Computed values

| Compound | Space group | Theory | Speed of sound (shear waves, polycrystal) [km s⁻¹] | Elastic Debye temperature θ_D [K] |
|---|---|---|---|---|
| Mg2LiCuV2O8 | Amm2 | PBEsol | 3.743 | 563.2 |
| Na2SnZrSe2S2 | P2/m | SevenNet-l3i5 (machine-learned potential) | 2.115 | 241.3 |
| Al3InSe4 | Pm-3m | MACE-MPA-0 (machine-learned potential) | 2.155 | 256.1 |
| Cu2InBS4 | I-4 | PBEsol | 2.864 | 371.1 |
| Mg3BeSe4 | P-43m | PET-OMAD-S (machine-learned potential) | 2.415 | 281.1 |
| Na2HgSnSe3S | P1 | SevenNet-0 (machine-learned potential) | 1.191 | 127.6 |
| BaSr2O3 | Cmcm | rigid-ion Morse (force field) | 2.460 | 309.4 |
| Ag2Zn2TeO6 | C2/m | PBEsol | 2.012 | 280.4 |